First-principles data

formula & case & functional & remark & theoretical mean energy of the second-lowest minority-spin Si p level in the gap (above the valence band edge) [eV] & theoretical bottom of the second-lowest minority-spin Si p level in the gap (above the valence band edge) [eV] & theoretical top of the second-lowest minority-spin Si p level in the gap (above the valence band edge) [eV] & filling of the second-lowest minority-spin Si p level in the gap [%] & share on Si of the second-lowest minority-spin Si p level in the gap [%] \\
\hline
Si-doped cubic BN (F-43m) with 3.12% of the N sites substituted (2.7×10²¹ cm⁻³) & ordered neutral dopants, r2SCAN lattice parameters of the pristine host, site symmetry 3m, spin-orbit coupling neglected & TASK on r2SCAN geometries & not checked against measurements; another form is close in energy, and other methods may prefer it & 3.03 & 2.74 & 3.27 & 0.0 & 27 \\